Computed values

When neutral Zr_{Fe} in ZrTi3Fe4 (P4/mmm) (32-atom cell) is calculated with r2SCAN+rVV10 (remark: doubtful), the density of states N(E) averaged over approximately E_F ± 0.4 eV is 0.488 states/eV per atom.
When neutral V_{In} in Zr6AgIn (Pm-3) (32-atom cell, from the pure elements) is calculated with PET-OMat-S (machine-learned potential), the defect formation enthalpy ΔH_f is 3.34 eV.
When F_{O} in Zr4C3O (Cmmm) (1 in 4) is calculated with r2SCAN, the density of states N(E) averaged over approximately E_F ± 0.4 eV is 0.246 states/eV per atom.
We ran PBEsol on neutral V_{Zn} (4-fold site) in Sr2Pt4Zn3Al (P-4m2) (40-atom cell) and found that its density of states N(E) averaged over approximately E_F ± 0.4 eV is 0.336 states/eV per atom.
We ran r2SCAN on Si_{O} in nickel(II) aluminate (I4_1/amd) (1 in 16) (remark: doubtful: the run may have ended in a false, metastable or unconverged electronic or spin state) and found that its substitution energy is 6.60 eV.
When Fe4Pt4Pd2MnNi5 (P2/m) is calculated with HSE06, the calculated band-gap energy is 0.00 eV.
When a (001)-oriented YbVO3 surface (Pnma) (5.2 Å film) is calculated with PBEsol, the net magnetic moment μ is 0.20 Bohr magnetons per atom.
We ran r2SCAN on a (010)-oriented HfPdSb surface (Pnma) (6.5 Å film) and found that its specific surface energy is 1.09 J/m².
When a (110)-oriented CuSnSb surface (F-43m) (11.4 Å film) is calculated with PBEsol, the specific surface energy is 0.55 J/m².
When a sheet of Y2GeCl2 (P-3m1) (1 layer) is calculated with r2SCAN+D3(BJ), the calculated band-gap energy is 0.35 eV.
We ran r2SCAN on IrBi2O6 (Pc) and found that its formation energy is -1.04 eV per atom.
When neutral Se_{Te} (site 1 of 3) in Cd6S2SeTe3 (P3m1) (36-atom cell) is calculated with HSE06, the calculated largest energy gap near the Fermi level is 0.936 eV and the calculated energy gap between occupied and unoccupied states is 0.936 eV.